Simulation summary

1. cadmium pyroborate (space group P1̄, triclinic), (010) biaxial strain, ε = +1.5%: PET-OMAD-S (machine-learned potential) energy relative to the unstrained cell 2.489 meV/atom, mean in-plane stress, positive in tension 2.216 GPa